DFT results

scandium iron chloride (ScFeCl6) (R3) | LAK | net magnetic moment μ 0.62 μ_B/atom
bcc iron (Im-3m), (111) slab, 8.9 Å film | PBEsol | net magnetic moment μ 2.40 μ_B/atom
Co-Fe compound CoFe (Cmmm), (100) slab, 5.6 Å film | PBE | net magnetic moment μ 2.28 μ_B/atom
Cs2MoTlF6 (Fm-3m), (110) surface, 13.5 Å film | PBE | net magnetic moment μ 0.30 μ_B/atom
tantalum, (001)-cut slab, about 10 Å thick, with Fe for the outermost Ta | PBEsol | net magnetic moment μ 0.56 μ_B/atom
L10 NiFe (P4/mmm), (101) surface, 8.2 Å film | PBE | net magnetic moment μ 1.70 μ_B/atom
L11 CoPt | PBEsol | net magnetic moment μ 1.07 μ_B/atom [experiment: CoPt (L1_0, P4/mmm): saturation moment per atom 0.95 μB (sample only partially ordered, neutron diffraction)]
calcium manganese germanide (CaMn2Ge2) (I4/mmm), (100) slab, 7.9 Å film | PBEsol | net magnetic moment μ 0.90 μ_B/atom
hexagonal MnCoGe | PBE | net magnetic moment μ 1.06 μ_B/atom [experiment: saturation moment per atom 0.92 μB (Ni2In type, approximate)]
α-titanium trichloride, freestanding sheet, 1 layer | r2SCAN+D3(BJ) | net magnetic moment μ 0.25 μ_B/atom
Nb, (001) film, about 12 Å thick, with Mo for the outermost Nb | r2SCAN+rVV10 (remark: doubtful) | net magnetic moment μ 0.23 μ_B/atom
Ni-Fe compound Ni3Fe (Pmmn), (100) slab, 8.0 Å film | PW91 | net magnetic moment μ 1.20 μ_B/atom
FeCoB2 (Pmn21), (100) surface, 6.0 Å film | PBE | net magnetic moment μ 0.32 μ_B/atom
Pd-Ni compound PdNi2 (I4/mmm), (101) slab, 5.2 Å film | LDA | net magnetic moment μ 0.61 μ_B/atom
TiRuO4 (Cmmm), (010) surface, 6.6 Å film | PBEsol | net magnetic moment μ 0.14 μ_B/atom
cobalt zinc telluride (CoZnTe2) (R3m), (11-20) slab, 6.2 Å film | PBEsol | net magnetic moment μ 0.48 μ_B/atom
Fe4Ni (I4/mmm), (001) surface, 21.3 Å film | PBEsol | net magnetic moment μ 2.29 μ_B/atom
manganese metastannate (R32) | PW91 (remark: not the ground state) | net magnetic moment μ 0.99 μ_B/atom
Mn-Fe-Co compound MnFe2Co2 (Immm), (001) slab, 12.3 Å film | PBEsol (remark: doubtful) | net magnetic moment μ 0.94 μ_B/atom
delafossite PtCoO2, (11-20) slab, 5.6 Å film | PBEsol | net magnetic moment μ 0.24 μ_B/atom
calcium cobalt arsenide (CaCo2As2) (I4/mmm), (101) slab, 11.0 Å film | LDA | net magnetic moment μ 0.00 μ_B/atom
NiClI (R3m) | LDA | net magnetic moment μ 0.61 μ_B/atom
hafnium cobalt nickel silicide (HfCoNiSi2) (I-4m2) | PBE | net magnetic moment μ 0.15 μ_B/atom
Ti-Zn compound Ti2Zn, (001)-cut slab, about 11 Å thick, with Hf for the outermost Ti | LDA | net magnetic moment μ 0.00 μ_B/atom
ZrTiCoSi2 (I-4m2), (100) surface, 3.8 Å film | PBEsol | net magnetic moment μ 0.00 μ_B/atom
vanadium tin selenide (VSnSe4) (P2/m), freestanding sheet, 1 layer | PBE+D3(BJ) | net magnetic moment μ 0.16 μ_B/atom
Co-Cu compound CoCu2, (001)-cut slab, about 11 Å thick, with Ag for the outermost Cu | r2SCAN | net magnetic moment μ 0.59 μ_B/atom
MnFe3N (R-3m) | PBEsol (remark: doubtful) | net magnetic moment μ 1.88 μ_B/atom
HFeSe2 (Pnnm), (010) surface, 5.9 Å film | LDA | net magnetic moment μ 0.48 μ_B/atom
vanadium diselenide (P-3m1), freestanding sheet, 2 layers | r2SCAN | net magnetic moment μ 0.34 μ_B/atom
Co-Pt-Cu compound CoPtCu (P3m1), (11-20) slab, 6.6 Å film | r2SCAN | net magnetic moment μ 0.79 μ_B/atom
chromium, (111)-cut slab, about 7 Å thick, with Mn for the outermost Cr | HSE06 (remark: doubtful) | net magnetic moment μ 0.50 μ_B/atom